DFT results

In₃Pd₄La₂ (space group Cmce, no. 64) | r²SCAN | width of hyperbolic range 0.00 eV | mean interband ε2 from 800 to 2500 nm 40
PtNiP (space group P2₁/m, no. 11) | r²SCAN | width of hyperbolic range 0.00 eV | mean interband ε2 from 800 to 2500 nm 36
Ce₂Si₇ (space group Cmmm, no. 65) | r²SCAN | width of hyperbolic range 0.00 eV | mean interband ε2 from 800 to 2500 nm 62
Pt₂As (space group P6₃/mmc, no. 194) | r²SCAN | width of hyperbolic range 0.00 eV | mean interband ε2 from 800 to 2500 nm 46
AlZn₂Ag (space group R3̄m, no. 166) | r²SCAN | width of hyperbolic range 0.00 eV | mean interband ε2 from 800 to 2500 nm 60
Hf4Al3 (space group P6/mmm) | r²SCAN | width of hyperbolic range 0.00 eV | mean interband ε2 from 800 to 2500 nm 44
SnPt₂Sr₂ (space group Immm, no. 71) | r²SCAN | width of hyperbolic range 0.29 eV | mean interband ε2 from 800 to 2500 nm 23
Mg8PdGa2 (space group C2/m) | r²SCAN | width of hyperbolic range 0.00 eV | mean interband ε2 from 800 to 2500 nm 47
Sr3Au4Si2 (space group C2/m) | r²SCAN | width of hyperbolic range 0.00 eV | mean interband ε2 from 800 to 2500 nm 40
NiPdAl (space group P4/nmm) | r²SCAN | width of hyperbolic range 0.00 eV | mean interband ε2 from 800 to 2500 nm 24
Ni₂La₃Ge₇ (space group Cmmm, no. 65) | r²SCAN | width of hyperbolic range 0.00 eV | mean interband ε2 from 800 to 2500 nm 42
PdMgCa₂ (space group P4/mmm, no. 123) | r²SCAN | width of hyperbolic range 0.00 eV | mean interband ε2 from 800 to 2500 nm 25
Cu₂Ni₃Ba (space group P6/mmm, no. 191) | r²SCAN | width of hyperbolic range 0.00 eV | mean interband ε2 from 800 to 2500 nm 35
Zn₅PdMg₂ (space group I4/mmm, no. 139) | r²SCAN | width of hyperbolic range 0.00 eV | mean interband ε2 from 800 to 2500 nm 49
AgPd₂Nb (space group P4/mmm, no. 123) | r²SCAN | width of hyperbolic range 0.00 eV | mean interband ε2 from 800 to 2500 nm 37
FeNiPt2 (space group P4/mmm) | r²SCAN | width of hyperbolic range 0.00 eV | mean interband ε2 from 800 to 2500 nm 34
Pt6Zn5In (space group Immm) | r²SCAN | width of hyperbolic range 0.00 eV | mean interband ε2 from 800 to 2500 nm 19
Zn₃Ag₉Sr (space group C2/m, no. 12) | r²SCAN | width of hyperbolic range 0.00 eV | mean interband ε2 from 800 to 2500 nm 41
AlZn₂Ag₄ (space group Cmmm, no. 65) | r²SCAN | width of hyperbolic range 0.00 eV | mean interband ε2 from 800 to 2500 nm 37
Ca4AgAu3 (space group I4/mmm) | r²SCAN | width of hyperbolic range 0.00 eV | mean interband ε2 from 800 to 2500 nm 4.5
Ga₄Sc₂Y (space group Immm, no. 71) | r²SCAN | width of hyperbolic range 0.00 eV | mean interband ε2 from 800 to 2500 nm 26
La2Au3Al (space group Pmm2) | r²SCAN | width of hyperbolic range 0.00 eV | mean interband ε2 from 800 to 2500 nm 45
FeMoTi₂ (space group P4/mmm, no. 123) | r²SCAN | width of hyperbolic range 0.00 eV | mean interband ε2 from 800 to 2500 nm 55
Cu6AgGa (space group P-6m2) | r²SCAN | width of hyperbolic range 0.00 eV | mean interband ε2 from 800 to 2500 nm 35
GaAuCl₅ (space group C2/c, no. 15) | r2SCAN+rVV10 | width of hyperbolic range 1.52 eV | mean interband ε2 from 800 to 2500 nm 0.06
Zn₆CuNi₂ (space group P3̄m1, no. 164) | r²SCAN | width of hyperbolic range 0.00 eV | mean interband ε2 from 800 to 2500 nm 14
GaIn₄Zn₃Ba₂ (space group P4̄m2, no. 115) | r²SCAN | width of hyperbolic range 0.00 eV | mean interband ε2 from 800 to 2500 nm 24
AuSc₂ (space group P6̄2m, no. 189) | r²SCAN | width of hyperbolic range 0.00 eV | mean interband ε2 from 800 to 2500 nm 34
AuCuO₂ (space group P6₃/mmc, no. 194) | r²SCAN | width of hyperbolic range 0.00 eV | mean interband ε2 from 800 to 2500 nm 15
Al₃ZnPd₂Zr₃ (space group P6̄2m, no. 189) | r²SCAN | width of hyperbolic range 0.00 eV | mean interband ε2 from 800 to 2500 nm 39
In₂AuCa₈ (space group C2/m, no. 12) | r²SCAN | width of hyperbolic range 0.00 eV | mean interband ε2 from 800 to 2500 nm 33
Al₄MgLa₅ (space group P4/mmm, no. 123) | r²SCAN | width of hyperbolic range 0.00 eV | mean interband ε2 from 800 to 2500 nm 40